Calculations on GeSi3C3Sn in P3m1 with rev-vdW-DF2 yield a volume of 14.2 Å³ per atom.
Calculations on body-centered cubic sodium with PBE+D3(BJ) yield an elastic constant C44 of 7.16 GPa and a Poisson's ratio (Hill average) of 0.330. In the lab, Na (Im-3m) shows a C44 of 4.2 GPa (300 K) and a Poisson's ratio of 0.342 (bcc).